Computed values

Task: estimate the r2SCAN result for the F$_{\mathrm{O}}$–V$_{\mathrm{Hf}}$ center in monoclinic HfO$_{2}$ (P2$_{1}$/c) (remark: the host may rearrange around F_O–v_Hf(-1)).
Answer: metastable (2-/-) thermodynamic transition level above the valence band edge 0.98 eV